crystal  space group  case  theory  remark  result  expt.
ordered Ge0.25Si0.75  Pm  (001) plane strained biaxially by -1.5%  GFN1-xTB (tight binding)  -  average volume per atom 22.1 A^3/atom  -
alpha-cristobalite germanium oxide  P41212  -  DFT-PBE  -  formation energy from the elements -1.61 eV atom⁻¹  GeO2 (amorphous): formation enthalpy -128.4 kcal/mol (298 K)
Sn3SrNb2O9  P-3m1  -  MACE-MPA-0 (machine-learned potential)  without LO-TO splitting  highest Γ-point phonon frequency 846 1/cm  -
ordered Mg0.5Zn0.5O  Pm  -  GLLB-SC  -  electron effective mass m* 0.34 m_e  -
vacancy-ordered double perovskite Cs2PdI6  -  +2% [110] uniaxial strain, lateral dimensions fixed  MACE-MPA-0 (machine-learned potential)  -  softest optical mode frequency at q = 0 (negative if unstable) 20.49 1/cm  -
CdZnO2  P3m1  -  rSCAN  -  average volume per atom 14.0 A^3/atom  -
cubic BaZrO3  Pm-3m  -  DFT-PBE  -  computed minimum direct band gap 3.383 eV  smallest direct gap 5.3 eV (cubic perovskite, Γ-Γ)
anatase-type tin(IV) oxide  -  ε_biax = +2.4% in the (001) plane, all other strains zero  GW (G0W0 from PBE)  -  computed minimum direct band gap 2.963 eV  SnO2 (P42/mnm): band gap 3.5 eV (n-type electrode)